Simulation summary

HSE06 gives an In vacancy near the interface of pseudomorphic In0.5Ga0.5As on InP(001) (2.2 Å deep in In0.5Ga0.5As, measured from interface 1, 4-fold coordinated by As) (remark: one site in one model; one charge is only metastable; the defect moves or rebonds away from this site; this method missed its lab check) a (+2/+1) charge transition level above the VBM of InP of 0.06 eV and an energy from the +2/+1 defect transition level up to the InP CBM of 1.26 eV.